Simulation summary

[r2SCAN] CsNa₅Lu₁₀O₁₈ (C2/m): density ρ = 7.30 g/cm3, cohesion energy = 6.19 eV atom⁻¹
[r2SCAN] KV₄S₈ (R3m): density ρ = 2.69 g/cm3, energy above the convex hull of competing phases = 15 meV atom⁻¹, cohesion energy = 4.49 eV atom⁻¹, total density of states (TDOS) at E_F = 0.27 per eV per atom
[r2SCAN] AlHfTaO6 (P42nm): density ρ = 8.08 g/cm3, energy above the convex hull of competing phases = 50 meV atom⁻¹, cohesion energy = 7.24 eV atom⁻¹
[r²SCAN0] Cs₁₅Ca₁₆CrI₁₆Br₃₂ (Cm): density ρ = 3.84 g/cm3
[r2SCAN] Sc₆InSe₂S₇ (C2/m): density ρ = 3.33 g/cm3, energy above the convex hull of competing phases = 74 meV atom⁻¹, cohesion energy = 5.21 eV atom⁻¹, total density of states (TDOS) at E_F = 0.27 per eV per atom
[r2SCAN] aragonite-type neodymium orthoborate: density ρ = 5.74 g/cm3, energy above the convex hull of competing phases = -82 meV atom⁻¹
[r2SCAN] Pb₃Ru₃O₁₀ (I4̄m2): density ρ = 8.76 g/cm3, energy above the convex hull of competing phases = -1 meV atom⁻¹, cohesion energy = 4.73 eV atom⁻¹, total density of states (TDOS) at E_F = 0.28 per eV per atom
[r2SCAN] Ba₂Sc₃Sn₂O₂ (I4/mmm): density ρ = 5.29 g/cm3, energy above the convex hull of competing phases = 213 meV atom⁻¹, cohesion energy = 4.85 eV atom⁻¹, total density of states (TDOS) at E_F = 0.44 per eV per atom
[r2SCAN] PbCeTh₂O₈ (P4/mmm): density ρ = 9.30 g/cm3, energy above the convex hull of competing phases = 118 meV atom⁻¹, cohesion energy = 6.60 eV atom⁻¹
[r2SCAN] Li2Pt3 (P4332): density ρ = 14.77 g/cm3, energy above the convex hull of competing phases = 77 meV atom⁻¹, cohesion energy = 4.55 eV atom⁻¹, total density of states (TDOS) at E_F = 0.23 per eV per atom
[rev-vdW-DF2] BaMgPbAs₂ (R3̄m): density ρ = 5.85 g/cm3, energy above the convex hull of competing phases = -1 meV atom⁻¹
[r2SCAN] ZnAl3GeN5 (C2221): density ρ = 4.46 g/cm3, energy above the convex hull of competing phases = 18 meV atom⁻¹, cohesion energy = 5.10 eV atom⁻¹